At the r²SCAN level, orthorhombic Ce$_2$Ru$_2$Sn intermetallic (space group Cmmm) shows a L* (CIELAB colour) of 80, a CIELAB a* of 3, a CIE 1976 b* coordinate of 2 and a colour coordinate C* (CIELAB) of 3.

According to r²SCAN, monoclinic NaCeClF$_4$ (space group C2/m) has a hole effective mass along the c axis of 0.78 m_0.

According to r²SCAN, hexagonal Zr$_6$CuP$_2$ (zirconium copper phosphide) (space group P-62m) has a zirconium 4d density of states at the Fermi energy per eV per zirconium atom of 1.06, a copper 3d density of states at the Fermi energy per eV per copper atom of 0.30 and a phosphorus 3p density of states at the Fermi energy per eV per phosphorus atom of 0.17.

At the r2SCAN+U level, O3-NaCoO$_2$ shows a hole eff. mass (ab plane) of 3.1 m_0 and a hole effective mass along the c axis of 3.4 m_0.

At the r²SCAN level, triclinic Ti$_4$Ta$_2$NbMo$_2$ intermetallic (space group P-1) shows a spectral width of the indefinite-permittivity range of 0.00 eV and a mean imaginary dielectric constant ε₂ due to interband transitions at wavelengths of 800 to 2500 nm of 57.

According to r²SCAN, tetragonal SrCu$_2$Al$_2$ intermetallic (space group P4/nmm) has an interband ε$_2$ at 0.5 eV of 74, an interband ε$_2$ at 0.75 eV of 45, an interband ε$_2$ at 1 eV of 26, an interband ε$_2$ at 1.25 eV of 25, an interband ε$_2$ at 1.5 eV of 19 and an interband ε$_2$ at 2 eV of 11.

At the r2SCAN+rVV10 level, monoclinic C$_9$H$_{10}$AgNO$_2$ (space group P2$_1$) shows a C11 of 88.3 GPa, a C12 of 13.5 GPa, a C13 of 8.7 GPa, a C22 of 21.0 GPa, a C23 of 14.2 GPa and a C33 of 18.5 GPa.

At the r²SCAN level, monoclinic Ca$_2$Pt$_2$Al$_3$Sn intermetallic (space group Cm) shows an electronic DOS at the Fermi energy of 0.36 per eV per atom.

At the r2SCAN+rVV10 level, orthorhombic Y$_3$Sn$_5$Bi$_2$ intermetallic (space group Cmmm) shows a calculated band gap in the presence of spin-orbit coupling of 0.00 eV.

According to r²SCAN, tetragonal Nb$_2$Mo intermetallic (space group I4/mmm) has a ΔH$_f$ of -0.1 eV/atom.

According to r2SCAN+U+rVV10, monoclinic LiIn$_2$CrBr$_6$ (lithium indium chromium bromide) (space group P2$_1$/c) has an E$_{hull}$ of 56 meV per atom and a theoretical density of 4.69 g cm⁻³.

At the r²SCAN level, tetragonal Ba$_2$AgAu$_3$Ga$_4$ intermetallic (space group P-4m2) shows a C11 of 107 GPa, a C12 of 33.0 GPa, a C13 of 60.1 GPa, a C33 of 79.2 GPa, a C44 of 23.8 GPa and a C66 of 9.2 GPa.

At the r2SCAN+rVV10 shifted to the HSE06 gap level, trigonal CsErTa$_6$Br$_{18}$ (cesium erbium tantalum bromide) (space group P-31c) shows a refractive index in the long-wavelength limit of 2.48, an electronic dielectric constant of 6.13, an index of refraction at 589 nm of 2.54, a long-wavelength Δn of 0.031, an optical anisotropy Δn (589 nm) of 0.878 and a photon energy hν at the 1 per micron onset of direct absorption of 1.80 eV.

According to r2SCAN+U, monoclinic Na$_2$CrF$_4$ (sodium chromium fluoride) (space group P2$_1$/c) has a C11 of 80.4 GPa, a C12 of 40.0 GPa, a C13 of 36.4 GPa, a C22 of 72.1 GPa, a C23 of 30.8 GPa and a C33 of 101 GPa.

According to r²SCAN, tetragonal FePd$_5$Ag$_2$ intermetallic (space group I4/mmm) has a principal component of the electric field gradient at the iron site of -1.57 ×10²¹ V/m², an EFG asymmetry parameter η at the Fe site of 0.00, a principal component of the electric field gradient at the silver site of -0.63 ×10²¹ V/m² and an EFG asymmetry parameter η at the Ag site of 0.00.

According to r²SCAN, tetragonal CsZrF$_5$ (cesium zirconium fluoride) (space group P4/mmm) has a V/N of 22 A^3/atom.